Computed values

reaction of adsorbed MoCl4 with adsorbed Zn to give adsorbed MoCl3 and adsorbed ZnCl on Mo(110) pre-covered with 14.3 Zn atoms per nm², slab area 1.12 × 10⁻¹⁴ cm² per cell
functional: harmonic transition-state theory on optB88-vdW//rev-vdW-DF2
remark: the same calculation in rev-vdW-DF2 missed its lab check on clean surfaces' barriers; may be too fast, as any rise to the separated fragments isn't counted
log10 of the forward rate constant in site⁻¹ s⁻¹ at 200 °C and unit coverages: 7.6
log10 of the forward rate constant in site⁻¹ s⁻¹ at 300 °C and unit coverages: 8.6
log10 of the forward rate constant in site⁻¹ s⁻¹ at 400 °C and unit coverages: 9.3

decomposition of adsorbed Co(CO)3(NO) to adsorbed Co(CO)2(NO) and adsorbed CO on the Co(0001) surface
functional: harmonic transition-state theory on rev-vdW-DF2
remark: this method missed its lab check on barriers; a ligand is bound by another atom than usual; it probably has a faster way to split; no saddle, as the path falls straight to the products
log10 of the forward rate constant in s⁻¹ at 200 °C: 10.5
log10 of the forward rate constant in s⁻¹ at 300 °C: 10.8
log10 of the forward rate constant in s⁻¹ at 400 °C: 11.0

the reaction IrCp(CO)* → Ir(CO)* + (Cp)* on Ir(111)
functional: harmonic transition-state theory on optB88-vdW//rev-vdW-DF2
remark: the same calculation in rev-vdW-DF2 missed its lab check on barriers
log10 of the forward rate constant in s⁻¹ at 200 °C: 6.0
log10 of the forward rate constant in s⁻¹ at 300 °C: 7.0
log10 of the forward rate constant in s⁻¹ at 400 °C: 7.7
log10 of the site-normalized backward rate constant in s⁻¹ at unit coverages, 300 °C: 8.7

reaction Ta(N(CH3)2)4N* + H* → Ta(N(CH3)2)3N* + HN(CH3)2* on N-terminated ε-TaN(10-11)
functional: harmonic transition-state theory on optB88-vdW//rev-vdW-DF2
remark: the same calculation in rev-vdW-DF2 missed its lab check on barriers
log10 of the forward rate constant in site⁻¹ s⁻¹ at 200 °C and unit coverages: -10.6
log10 of the forward rate constant in site⁻¹ s⁻¹ at 300 °C and unit coverages: -6.4
log10 of the forward rate constant in site⁻¹ s⁻¹ at 400 °C and unit coverages: -3.4
log10 of the site-normalized backward rate constant in s⁻¹ at unit coverages, 300 °C: -16.4

cleavage of hydrogen from surface-bound AlH2, with AlH and H both staying adsorbed, on Al3Ti(110) terminated by aluminum
functional: harmonic transition-state theory on RPBE//rev-vdW-DF2
log10 of the forward rate constant in s⁻¹ at 200 °C: 9.6
log10 of the forward rate constant in s⁻¹ at 300 °C: 10.2
log10 of the forward rate constant in s⁻¹ at 400 °C: 10.7
log10 of the site-normalized backward rate constant in s⁻¹ at unit coverages, 300 °C: 11.0

reaction Cu(Me-amd)* + O* → Cu(CH3NC(CH3)NCH2)* + OH* on Cu(111), Me-amd: N,N'-dimethylacetamidinate
functional: harmonic transition-state theory on RPBE//rev-vdW-DF2
log10 of the forward rate constant in site⁻¹ s⁻¹ at 200 °C and unit coverages: 6.3
log10 of the forward rate constant in site⁻¹ s⁻¹ at 300 °C and unit coverages: 7.5
log10 of the forward rate constant in site⁻¹ s⁻¹ at 400 °C and unit coverages: 8.3
log10 of the site-normalized backward rate constant in s⁻¹ at unit coverages, 300 °C: 5.5

CH3CH2CH2CH(a) → CH3CH2CH2C(a) + H(a) on the Rh(211) facet
functional: harmonic transition-state theory on optB88-vdW//rev-vdW-DF2
remark: the same calculation in rev-vdW-DF2 missed its lab check on barriers
log10 of the forward rate constant in s⁻¹ at 200 °C: 10.0
log10 of the forward rate constant in s⁻¹ at 300 °C: 10.4
log10 of the forward rate constant in s⁻¹ at 400 °C: 10.7
log10 of the site-normalized backward rate constant in s⁻¹ at unit coverages, 300 °C: 6.1

the reaction Mo((CH3)3CNH)((CH3)3CN)(NH)* + H* → Mo((CH3)3CN)(NH)* + (CH3)3CNH2* on Mo/N-terminated β-Mo2N(001)
functional: harmonic transition-state theory on RPBE//rev-vdW-DF2
log10 of the forward rate constant in site⁻¹ s⁻¹ at 200 °C and unit coverages: -7.2
log10 of the forward rate constant in site⁻¹ s⁻¹ at 300 °C and unit coverages: -3.6
log10 of the forward rate constant in site⁻¹ s⁻¹ at 400 °C and unit coverages: -1.1

reaction Rh(C2H4)2(Cp)* → Rh(C2H4)(Cp)* + C2H4* on Al/Rh-terminated RhAl(110)
functional: harmonic transition-state theory on optB88-vdW//rev-vdW-DF2
remark: the same calculation in rev-vdW-DF2 missed its lab check on barriers; only an estimate, as no saddle converged
log10 of the forward rate constant in s⁻¹ at 200 °C: 0.6
log10 of the forward rate constant in s⁻¹ at 300 °C: 3.2
log10 of the forward rate constant in s⁻¹ at 400 °C: 5.0
log10 of the site-normalized backward rate constant in s⁻¹ at unit coverages, 300 °C: -9.3
log10 of the reaction probability per gas-surface collision at 300 °C: -7.1

fragmentation of surface-bound CH2CH into surface-bound CH2 and CH on the silicon-terminated (10-11) face of MoSi2 in its hexagonal form
functional: harmonic transition-state theory on RPBE//rev-vdW-DF2
log10 of the forward rate constant in s⁻¹ at 200 °C: 3.0
log10 of the forward rate constant in s⁻¹ at 300 °C: 4.7
log10 of the forward rate constant in s⁻¹ at 400 °C: 6.0
log10 of the site-normalized backward rate constant in s⁻¹ at unit coverages, 300 °C: 2.3

CO2* → CO* + O* on the Si-terminated tetragonal WSi2(112) surface
functional: harmonic transition-state theory on rev-vdW-DF2
remark: this method missed its lab check on barriers
log10 of the forward rate constant in s⁻¹ at 200 °C: 6.7
log10 of the forward rate constant in s⁻¹ at 300 °C: 8.0
log10 of the forward rate constant in s⁻¹ at 400 °C: 8.9
log10 of the reaction probability per gas-surface collision at 300 °C: -0.4

CHNH2* dissociation into NH2* and CH* on the Co/Si-terminated CoSi2(110) surface
functional: harmonic transition-state theory on optB88-vdW//rev-vdW-DF2
remark: the same calculation in rev-vdW-DF2 missed its lab check on barriers
log10 of the forward rate constant in s⁻¹ at 200 °C: 2.2
log10 of the forward rate constant in s⁻¹ at 300 °C: 4.2
log10 of the forward rate constant in s⁻¹ at 400 °C: 5.5
log10 of the site-normalized backward rate constant in s⁻¹ at unit coverages, 300 °C: -3.2

CH2C(O)CHCHC(CC)CC(a) → CH2C(O)CHCC(CC)CC(a) + H(a) on the Ru(10-11) facet
functional: harmonic transition-state theory on optB88-vdW//rev-vdW-DF2
remark: the same calculation in rev-vdW-DF2 missed its lab check on barriers
log10 of the forward rate constant in s⁻¹ at 200 °C: 4.9
log10 of the forward rate constant in s⁻¹ at 300 °C: 6.4
log10 of the forward rate constant in s⁻¹ at 400 °C: 7.5
log10 of the site-normalized backward rate constant in s⁻¹ at unit coverages, 300 °C: 6.4

reaction SiHCl2* → SiCl2* + H* on Si-terminated ZrSi2(021) (axes c < a < b)
functional: harmonic transition-state theory on r²SCAN+rVV10//rev-vdW-DF2
remark: the same calculation in rev-vdW-DF2 missed its lab check on barriers; the barrier may be too low, as DFT didn't follow the whole path
log10 of the forward rate constant in s⁻¹ at 200 °C: 8.3
log10 of the forward rate constant in s⁻¹ at 300 °C: 9.1
log10 of the forward rate constant in s⁻¹ at 400 °C: 9.7
log10 of the site-normalized backward rate constant in s⁻¹ at unit coverages, 300 °C: 4.8

chlorine transfer from adsorbed SiHCl2 to the Si-terminated HfSi(210) surface (b < c < a setting) to form adsorbed SiHCl
functional: harmonic transition-state theory on RPBE//rev-vdW-DF2
log10 of the forward rate constant in s⁻¹ at 200 °C: 11.7
log10 of the forward rate constant in s⁻¹ at 300 °C: 11.9
log10 of the forward rate constant in s⁻¹ at 400 °C: 12.1
log10 of the site-normalized backward rate constant in s⁻¹ at unit coverages, 300 °C: 7.9

the reaction CH3O* → HCHO* + H* on Ni/Si-terminated NiSi(111)
functional: harmonic transition-state theory on r²SCAN+rVV10//rev-vdW-DF2
remark: the same calculation in rev-vdW-DF2 missed its lab check on barriers
log10 of the forward rate constant in s⁻¹ at 200 °C: -3.1
log10 of the forward rate constant in s⁻¹ at 300 °C: -0.5
log10 of the forward rate constant in s⁻¹ at 400 °C: 1.4
log10 of the site-normalized backward rate constant in s⁻¹ at unit coverages, 300 °C: -2.0

reaction Ti(NH2)(Cp)* + H* → Ti(NH2)* + CpH* on N/Ti-terminated TiN(100)
functional: harmonic transition-state theory on optB88-vdW//rev-vdW-DF2
remark: the same calculation in rev-vdW-DF2 missed its lab check on barriers; a lower minimum lies just before the saddle; only an estimate, as no saddle converged
log10 of the forward rate constant in site⁻¹ s⁻¹ at 200 °C and unit coverages: -12.3
log10 of the forward rate constant in site⁻¹ s⁻¹ at 300 °C and unit coverages: -7.8
log10 of the forward rate constant in site⁻¹ s⁻¹ at 400 °C and unit coverages: -4.7

elementary step CH3N(C)CH2C(CH2)O* + O* → CH3N(C)CH2C(CH)O* + OH* on Ni(111)
functional: harmonic transition-state theory on r²SCAN+rVV10//rev-vdW-DF2
remark: the same calculation in rev-vdW-DF2 missed its lab check on barriers
log10 of the forward rate constant in site⁻¹ s⁻¹ at 200 °C and unit coverages: 2.2
log10 of the forward rate constant in site⁻¹ s⁻¹ at 300 °C and unit coverages: 4.2
log10 of the forward rate constant in site⁻¹ s⁻¹ at 400 °C and unit coverages: 5.5
log10 of the site-normalized backward rate constant in s⁻¹ at unit coverages, 300 °C: 5.3

SiIOC(CH3)(CHC(CH3)(O))* → SiOC(CH3)(CHC(CH3)(O))* + I* on the Si-terminated (011) surface of MnP-type RhSi (b < a < c)
functional: harmonic transition-state theory on optB88-vdW//rev-vdW-DF2
remark: the same calculation in rev-vdW-DF2 missed its lab check on barriers
log10 of the forward rate constant in s⁻¹ at 200 °C: 4.4
log10 of the forward rate constant in s⁻¹ at 300 °C: 5.8
log10 of the forward rate constant in s⁻¹ at 400 °C: 6.9
log10 of the site-normalized backward rate constant in s⁻¹ at unit coverages, 300 °C: 9.7

reaction acac* → CH3C(O)CC(CH3)O* + H* on Al/Ni-terminated NiAl(110), acac: acetylacetonate
functional: harmonic transition-state theory on rev-vdW-DF2
remark: this method missed its lab check on barriers
log10 of the forward rate constant in s⁻¹ at 200 °C: 7.0
log10 of the forward rate constant in s⁻¹ at 300 °C: 7.9
log10 of the forward rate constant in s⁻¹ at 400 °C: 8.5
log10 of the site-normalized backward rate constant in s⁻¹ at unit coverages, 300 °C: 7.3

the reaction CH3CH2C* → CH3CHC* + H* on Si-terminated C49-TiSi2(021) (axes a < c < b)
functional: harmonic transition-state theory on r²SCAN+rVV10//rev-vdW-DF2
remark: the same calculation in rev-vdW-DF2 missed its lab check on barriers
log10 of the forward rate constant in s⁻¹ at 200 °C: 1.2
log10 of the forward rate constant in s⁻¹ at 300 °C: 3.2
log10 of the forward rate constant in s⁻¹ at 400 °C: 4.5
log10 of the site-normalized backward rate constant in s⁻¹ at unit coverages, 300 °C: 5.1

formation of Ti(N(CH3)2)2Cl* and Al(CH3)3Cl* from Ti(N(CH3)2)2Cl2* and Al(CH3)3* on the Al termination of γ-TiAl(110)
functional: harmonic transition-state theory on r²SCAN+rVV10//rev-vdW-DF2
remark: the same calculation in rev-vdW-DF2 missed its lab check on barriers; the saddle is only one stage's, and another may be higher; DFT didn't follow the whole path; the slab's lower magnetic state isn't used
log10 of the forward rate constant in site⁻¹ s⁻¹ at 200 °C and unit coverages: 3.0
log10 of the forward rate constant in site⁻¹ s⁻¹ at 300 °C and unit coverages: 5.0
log10 of the forward rate constant in site⁻¹ s⁻¹ at 400 °C and unit coverages: 6.4
log10 of the site-normalized backward rate constant in s⁻¹ at unit coverages, 300 °C: 8.1

CHNC(CH3)NC* dissociation into CH3C(N)NC* and CH* on the Al/Co-terminated CoAl(110) surface
functional: harmonic transition-state theory on RPBE//rev-vdW-DF2
log10 of the forward rate constant in s⁻¹ at 200 °C: 1.0
log10 of the forward rate constant in s⁻¹ at 300 °C: 3.0
log10 of the forward rate constant in s⁻¹ at 400 °C: 4.4

the reaction H2* → 2 H* on Al-terminated RuAl(100) precovered with 7.4 Al per nm², 1.07 nm² cell
functional: harmonic transition-state theory on r²SCAN+rVV10//rev-vdW-DF2
remark: the same calculation in rev-vdW-DF2 missed its lab check on clean surfaces' barriers; a stray imaginary mode, so a lower structure may lie near
log10 of the forward rate constant in s⁻¹ at 200 °C: 2.5
log10 of the forward rate constant in s⁻¹ at 300 °C: 3.8
log10 of the forward rate constant in s⁻¹ at 400 °C: 4.6

the reaction Al(C2H5)2I* → Al(C2H5)2* + I* on Al/Sc-terminated Al3Sc(111)
functional: harmonic transition-state theory on RPBE//rev-vdW-DF2
remark: an adsorbate has partly split; no saddle, as the path falls straight to the products
log10 of the forward rate constant in s⁻¹ at 200 °C: 11.9
log10 of the forward rate constant in s⁻¹ at 300 °C: 12.0
log10 of the forward rate constant in s⁻¹ at 400 °C: 12.0

surface reaction SiOCH3* → CH3O* + Si* on the Si-terminated NbSi2(10-12) surface
functional: harmonic transition-state theory on RPBE//rev-vdW-DF2
log10 of the forward rate constant in s⁻¹ at 200 °C: -0.3
log10 of the forward rate constant in s⁻¹ at 300 °C: 1.7
log10 of the forward rate constant in s⁻¹ at 400 °C: 3.2
log10 of the site-normalized backward rate constant in s⁻¹ at unit coverages, 300 °C: 3.7

the reaction Al(N(CH3)2)2F* → Al(N(CH3)2)F* + N(CH3)2* on Al/Ir-terminated IrAl(110)
functional: harmonic transition-state theory on optB88-vdW//rev-vdW-DF2
remark: the same calculation in rev-vdW-DF2 missed its lab check on barriers
log10 of the forward rate constant in s⁻¹ at 200 °C: 4.3
log10 of the forward rate constant in s⁻¹ at 300 °C: 5.9
log10 of the forward rate constant in s⁻¹ at 400 °C: 7.0
log10 of the site-normalized backward rate constant in s⁻¹ at unit coverages, 300 °C: 7.9
log10 of the reaction probability per gas-surface collision at 300 °C: 0.0

dissociation of adsorbed SiH2I2 into adsorbed SiHI2 and an adsorbed H atom on Ni-terminated δ-Ni2Si(100) (axes b < a < c)
functional: harmonic transition-state theory on r²SCAN+rVV10//rev-vdW-DF2
remark: the same calculation in rev-vdW-DF2 missed its lab check on barriers; an adsorbate has partly split; it probably has a faster way to split
log10 of the forward rate constant in s⁻¹ at 200 °C: 12.2
log10 of the forward rate constant in s⁻¹ at 300 °C: 12.3
log10 of the forward rate constant in s⁻¹ at 400 °C: 12.4

loss of one H atom from adsorbed CH3C(CH3)NCCH3 to the surface, forming CH3C(CH2)NCCH3* and H*, on Al-terminated CuAl2(001) (θ phase)
functional: harmonic transition-state theory on optB88-vdW//rev-vdW-DF2
remark: the same calculation in rev-vdW-DF2 missed its lab check on barriers
log10 of the forward rate constant in s⁻¹ at 200 °C: 4.0
log10 of the forward rate constant in s⁻¹ at 300 °C: 5.5
log10 of the forward rate constant in s⁻¹ at 400 °C: 6.5
log10 of the site-normalized backward rate constant in s⁻¹ at unit coverages, 300 °C: 5.3